Simulation summary

Crystal & Case & Functional & Electron affinity [eV] \\
\hline
GeSnSe4 & nanosheet, same cell size and shape as ZrSnSe4 & r2SCAN meta-GGA & 5.7 \\